DFT results

At the r2SCAN level, S at the Σ5 (310)[001] symmetric tilt grain boundary in bcc Mo (interstitial, 6.37 solute atoms per nm²) (remark: the solute changed the boundary's structure) shows a minimum S-Mo distance of 2.37 angstrom, a Q_Bader of solute S of -1.19 e and a segregation-induced normal expansion of the grain boundary, relative to the undecorated boundary of 0.54 angstrom.